Computed values

At the r²SCAN level, a two-dimensional NbOBr$_{2}$ monolayer with the NbOI$_{2}$-type lattice (at -2% strain along the metal-oxygen chain axis with the other axis held, in a form with no polar shift, on the polar form's lattice) (remark: not checked against measurements; it has no polar well) shows an energy relative to the polar form of 0.01 meV per 8-atom cell.
According to r2SCAN+rVV10, a two-dimensional NbOCl$_{2}$ monolayer with the NbOI$_{2}$-type lattice (in a form with no polar shift, on its own relaxed lattice) (remark: not checked against measurements) has an energy relative to the polar form of 18.33 meV per 8-atom cell.